First-principles data

Compound	System	Method	Remark	(-1/-2) charge transition level above the VBM of 4H-SiC [eV]
interstitial O near the interface of SiO2 on 4H-SiC(11-20)	7.4 Å into the 4H-SiC from interface 2, bonded to 1 C + 1 Si at charge 0, bonded to 4 Si at charge -2	HISS	one site in one model; a metastable level in HSE06; the same calculation in HSE06 missed its lab check	1.95